Simulation summary

| crystal | symmetry | system | method | result |
|---|---|---|---|---|
| Cu3IrSc4 | I4/mmm | I4/mmm site ordering, fraction of unlike pairs = 50% | PBEsol | DOS within ~0.4 eV of EF 0.724 states/eV per atom; E − E(P4/mmm ordering) -18.15 meV per atom |
| BiSn3Rh6Sr | P-6m2 | - | r2SCAN | DOS within ~0.4 eV of EF 0.451 states/eV per atom |